orthorhombic SrFe2B6 in Immm by r²SCAN => volume per atom 9.3 A^3/atom
tetragonal Ti3Ge2 in P4/mbm by r²SCAN => volume per atom 16.0 A^3/atom
monoclinic W5Mo4 in C2/m by r²SCAN => volume per atom 15.8 A^3/atom
V5AlC2 in Immm by r²SCAN => volume per atom 11.4 A^3/atom
Hf5In in Cmmm by r²SCAN => volume per atom 22.0 A^3/atom
Sn2Se3 in Cc by r2SCAN+rVV10 => volume per atom 31.4 A^3/atom
tetragonal BaPb3Cl8 in I4/mmm by r2SCAN+rVV10 => volume per atom 29.1 A^3/atom
Ti3Nb2Ir in Cmmm by r²SCAN => volume per atom 16.4 A^3/atom